Computed values

SevenNet-0 (machine-learned potential) predicts that P substituting for S (P_S) in a sheet of Pt3SSe5 (substitution level 1/4) has a substitution energy E_sub of -0.06 eV. PBEsol+D3 predicts that Ge substituting for Al (next to 3 As and 1 Sb) in Al3As2Sb (Cm) (1 in 15) (remark: doubtful: it includes the strain energy of another functional's geometry) has a substitution energy E_sub of 1.48 eV. PET-OMAD-S (machine-learned potential) gives Mo substituting for Zr in ZrTa4C5 (R-3m) (1 in 4) a substitution energy E_sub of 2.48 eV. r²SCAN gives Cd substituting for Na (Cd_Na) in NaCrSe2 (R-3m) (substitution level 1/7) a substitution energy E_sub of 1.91 eV. PBE predicts that F substituting for O (2-fold site) in Sr2HfZrO6 (I4/m) (1 in 18) has a substitution energy E_sub of 1.36 eV. PBE gives B substituting for Si (B_Si) in disilicon dinitride oxide (Si2N2O) (Cmc21) (substitution level 1/12) a substitution energy E_sub of 2.99 eV. WC gives Ge substituting for Ga (Ge_Ga) (site 2 of 2) in Ga3AlAs4 (P-42m) (-1.2% biaxial strain in the (001) plane, 1/12 doping) a substitution energy E_sub of 1.36 eV. PBEsol+D3(BJ) gives Sb substituting for Se (site 2 of 6) in MgCd4ZnSe6 (Pm) (1 in 12) (remark: doubtful: it includes the strain energy of another functional's geometry) a substitution energy E_sub of 2.32 eV. r²SCAN predicts that Fe substituting for Ta (Fe_Ta) in a sheet of TaWSe4 (substitution level 1/6) (remark: doubtful: it includes the strain energy of another functional's geometry) has a substitution energy E_sub of 2.17 eV. PET-OMat-S (machine-learned potential) gives Pd substituting for Pt (Pd_Pt) in SrPt2 (Fd-3m) (substitution level 1/16) a substitution energy E_sub of 0.34 eV. PBE gives Bi substituting for Ge in GeSi2O6 (C2) (1 in 4) (remark: doubtful: it includes the strain energy of another functional's geometry) a substitution energy E_sub of 3.52 eV. PBEsol predicts that I substituting for Cl (I_Cl) in K2O6BrCl (R3m) (substitution level 1/4) has a substitution energy E_sub of -1.16 eV.